Formula	Case	Method	Remark	Result
the reaction Ru(acac)3* → Ru(acac)2* + acac* on Ru(0001) precovered with 1.3 acac per nm²	1.59 nm² cell, acac: acetylacetonate	harmonic transition-state theory on rev-vdW-DF2	this method missed its lab check on clean surfaces' barriers; the barrier may be too high, as the path starts above the reactants' lowest state; DFT didn't follow the whole path; may be too fast, as any rise to the separated fragments isn't counted	log10(k$_{1}$/s⁻¹), forward step, T = 200 °C 4.8; log10(k$_{1}$/s⁻¹), forward step, T = 300 °C 6.3; log10(k$_{1}$/s⁻¹), forward step, T = 400 °C 7.3
MoO(OH)Cl$_{2}$* + H* → MoOCl$_{2}$* + H$_{2}$O* on Mo(321)	-	harmonic transition-state theory on rev-vdW-DF2	this method missed its lab check on barriers; only an estimate, as no saddle converged; further bonds break past the saddle	log10 k$_{fwd}$ (s⁻¹ per site, unit coverages) at 200 °C -4.8; log10 k$_{fwd}$ (s⁻¹ per site, unit coverages) at 300 °C -1.5; log10 k$_{fwd}$ (s⁻¹ per site, unit coverages) at 400 °C 0.9; lg(k$_{rev}$/s⁻¹) at 300 °C, site-normalised, unit coverages 9.6